Calculated properties

At the LDA level, Cu4SiGeS6 (P1) shows a hole effective mass (harmonic mean over directions) of 0.461 m₀.

At the rVV10 level, a sheet of AsS2 (C2) (3 layers) shows a hole effective mass (harmonic mean over directions) of 0.408 m₀.